Calculated properties

4H-SiC (space group P6₃mc, hexagonal), vacancy–boron defect pair (V_C–B_Si), 4H polytype, charge 0, spin 1/2, on the hexagonal site of C and the quasi-cubic site of Si, about Cs symmetry, nucleus: C with 4 Si at 1.87 to 1.88 Å, 1.88 Å from the atom with the most spin by r2SCAN on HSE06 geometries (remark: in a test radical the isotropic part was over 25% off the all-electron value) → isotropic HFCC for ¹³C 17.8 MHz, dipolar part of the ¹³C hyperfine interaction, (A∥ − A_iso)/2 3.63 MHz
wurtzite-structure AlN with 16.7% of its cation sites occupied by Dy, stress-free, one quasi-random Al40Dy8N48 cell by hybrid DFT (HSE06) → clamped static relative permittivity perpendicular to the c axis 9.01, static dielectric constant along c at fixed strain 11.20
gas-phase reaction WO(OiPr)4 → WO(OiPr)3 + OiPr by a collision-limit estimate on PBE0-D3(BJ) (remark: not checked against measurements) → upper limit of log10 k∞ (k∞ in s⁻¹) at 200 °C -18.8, upper limit of log10 k∞ (k∞ in s⁻¹) at 300 °C -11.8, upper limit of log10 k∞ (k∞ in s⁻¹) at 400 °C -6.9
a-InGaZnO₄, O atom (bonded to 2 In, 1 Ga and 1 Zn; 2.77 Å from the defect) at an O vacancy holding one H (charge -1; as H on metal; the missing O was bonded to 1 In, 1 Ga and 1 Zn; nearest metals In at 1.6 Å, Ga at 1.7 Å, Zn at 2.5 Å, Zn at 2.7 Å and Ga at 3.7 Å) by DFT (r2SCAN) (remark: such values missed their lab check; a learned potential made the glass; metals trap two of the electrons, and in HSE06 such forms are almost never as stable as charge +1) → ¹⁷O quadrupole coupling constant (C_Q) -3.08 MHz, electric field gradient asymmetry parameter 0.26
aqueous-phase [Sn(C₂H₈N₂)(H₂O)₂]2+, distorted seesaw, singlet, ligand bound by 2 amine N; ligand, in any protonation state: ethylenediamine by B3LYP-D4/C-PCM with no outer waters → harmonic wavenumber of the highest-frequency mode 3821 cm^-1
cubic Y2O3 (space group Ia-3), vacancy of Y, charge 0, spin 1/2, on the Y site with 6 O at a mean 2.28 Å, about C2 symmetry, nucleus: Y with 6 O at 2.19 to 2.61 Å, 2.61 Å from the atom with the most spin, mean of 2 alike by r2SCAN on HSE06 geometries (remark: the isotropic part lacks core polarization) → A_iso(⁸⁹Y) 1.91 MHz, Y-89 axial HFCC b (A∥ = a_iso + 2b) -0.17 MHz
Cu (space group Fm3̄m, cubic), interstitial hydrogen atom at an extrinsic-type stacking fault lying in the (111) plane by DFT (r2SCAN) (remark: not checked against measurements) → segregation energy at the lowest-energy site in the fault (negative = bound) -0.036 eV
non-crystalline In–Ga–Zn oxide with [In]:[Ga]:[Zn] = 3:1:2, O atom (bonded to 2 Ga and 1 Zn; 3.29 Å from the defect) at an O vacancy (charge 0; the missing O was bonded to 2 In and 1 Ga; nearest metals In at 1.7 Å, In at 2.3 Å, Ga at 2.4 Å, Ga at 3.1 Å and Zn at 3.5 Å) by DFT (r2SCAN) (remark: such values missed their lab check; a learned potential made the glass; it may ionize in a larger cell) → ¹⁷O quadrupole coupling constant (C_Q) 5.66 MHz, electric field gradient asymmetry parameter 0.26